Calculated properties

HSE06-D3(BJ)//r2SCAN+rVV10 predicts that the reaction SiCl3* + H* → SiCl2* + HCl(g) (elimination from an adsorbed fragment; the group's Cl leaves with the other site's H) at neighbouring atoms of two dimers in one row (Si-SiCl3 and Si-H) on otherwise hydrogen-covered silicon (001)-(2×1) surface (slab model with a 2.36 nm² lateral cell) (remark: not checked against measurements; a lower path may exist; the path's product lies well above the lowest) has a reverse barrier (from the adsorbed products) of 0.12 eV and an overall barrier (largest rise from any state to a later one, desorption included) of 3.46 eV.

HSE06-D3(BJ)//r2SCAN+rVV10 predicts that the reaction O-Hf(C5H5)(NMe2)2* + NH3 → O-Hf(C5H5)(NH2)(NMe2)* + HNMe2 (co-reactant's ligand exchange; following O-H* + HfCp(NMe2)3 → O-Hf(C5H5)(NMe2)2* + HNMe2; the grafted Hf is bonded to one O of the surface) on α-cristobalite SiO2(101) with 4.9 Q3 silanols (single Si-OH) per nm² (slab model with a 1.63 nm² lateral cell) (remark: r2SCAN+rVV10 missed its lab check on barriers; a higher saddle may lie on the way; a lower path may exist; other bonds change too) has a reverse barrier (from the adsorbed products) of 0.80 eV.